Simulation summary

Formula  System  Method  Remark  Result
CpZr(NMe2)3 adsorbate on the otherwise clean Pd(111) surface  coverage 0.95 per nm², intact  r²SCAN+rVV10  this method missed its lab check  energy of adsorption, negative when adsorption is favorable -3.33 eV
H-capped diamond(111) (one H on every first-layer C) with adsorbed CH4  coverage 1.14 per nm², intact  rev-vdW-DF2//r²SCAN+rVV10  not checked against measurements  energy of adsorption, negative when adsorption is favorable -0.10 eV
CHF3 on a-HfO2 with 6.7 F per nm²  coverage 0.84 per nm², intact  RPBE-D3//r²SCAN+rVV10  not checked against measurements; one small patch, and a learned potential made the glass; the surface is metastable, as it has a lower form  energy of adsorption, negative when adsorption is favorable -0.39 eV
MoOCl4 adsorbed on Mo(321) with a precoverage of 7.2 CH3 nm⁻²  1.11 nm² cell  r²SCAN+rVV10//rev-vdW-DF2  the same calculation in rev-vdW-DF2 missed its lab check on clean surfaces; the layer rearranges into a higher form than its reference, and a lower one may exist; the search may have missed a lower arrangement of the layer  Ead (negative = bound) -3.81 eV
CH3CH2OH adsorbed on Ru(0001) precovered with 1.3 hfac per nm²  1.59 nm² cell, hfac: hexafluoroacetylacetonate  RPBE//rev-vdW-DF2  the same calculation in rev-vdW-DF2 missed its lab check on clean surfaces  Ead (negative = bound) -0.33 eV
Cl* on Si-terminated NiSi2(111) with CO* preadsorbed at a coverage of 7.8 nm⁻²  1.15 nm² cell  optB88-vdW//rev-vdW-DF2  the same calculation in rev-vdW-DF2 missed its lab check on clean surfaces; the layer rearranges into a lower form than its reference; an adsorbed state may be short-lived; the layer has a lower arrangement that the search missed; the layer is metastable  Ead (negative = bound) -3.47 eV
C2H6 adsorption on GaN(0001) covered by NH2 on 0.75 and NH3 on 0.25 of the top Ga atoms  coverage 0.95 per nm², intact  HSE06-D3//r²SCAN+rVV10  not checked against measurements; the slab has an unscreened polarization field  energy of adsorption, negative when adsorption is favorable -0.22 eV
Zn(C2H5)2 adsorbed on Rh(111) precovered with 15.9 Zn per nm²  1.01 nm² cell  rev-vdW-DF2  this method missed its lab check on clean surfaces  Ead (negative = bound) -0.46 eV
Al(N(CH3)2)2F/Al-terminated D0₂₃-ZrAl3(110)  -  optB88-vdW//rev-vdW-DF2  the same calculation in rev-vdW-DF2 missed its lab check  Ead (negative = bound) -3.11 eV; formation energy with Al(s), CH4(g), NH3(g), HF(g) and H2(g) as reference species -1.48 eV
adsorbed CO on bare Nb(110)  coverage 0.81 per nm², intact  r²SCAN+rVV10 in VASP  this method missed its lab check  energy of adsorption, negative when adsorption is favorable -3.07 eV
Ir(acac)(CO)2 adsorbate on iridium (211) with an H precoverage of 5.5 per nm²  1.82 nm² cell, acac: acetylacetonate  rev-vdW-DF2  this method missed its lab check on clean surfaces; an adsorbed state may be short-lived  Ead (negative = bound) -2.86 eV; adsorption energy difference from the bare surface (positive if weaker) 1.50 eV
atomic N adsorbed on TiN(111), with a full layer of F in the places of the next N  coverage 1.08 per nm²  rev-vdW-DF2  not checked against measurements; an idealized termination; a bond of the surface opens  energy of adsorption, negative when adsorption is favorable -5.38 eV; adsorption energy per half N2 molecule consumed, free N2 as reference -0.22 eV
Hf(NEtMe)4 adsorbed on a free monolayer of WS2  coverage 0.72 per nm², intact  ωB97M-V//r²SCAN+rVV10  not checked against measurements  energy of adsorption, negative when adsorption is favorable -1.04 eV
adsorbed atomic N on an α-cristobalite SiO2(101) slab with 4.9 NH2 groups per nm²  coverage 0.61 per nm²  ωB97M-V//r²SCAN+rVV10  not checked against measurements; the surface is metastable, as it has a lower form; at best metastable, as a reacted form is lower in r2SCAN+rVV10  energy of adsorption, negative when adsorption is favorable -0.18 eV; adsorption energy per half N2 molecule consumed, free N2 as reference 4.83 eV
acetic acid on clean Ag(111)  coverage 0.87 per nm², intact  r²SCAN+rVV10  this method missed its lab check  energy of adsorption, negative when adsorption is favorable -0.53 eV
CO2 on pristine hexagonal wurtzite ZnO(10-10)  coverage 0.75 per nm², intact  rev-vdW-DF2//r²SCAN+rVV10  -  energy of adsorption, negative when adsorption is favorable -1.03 eV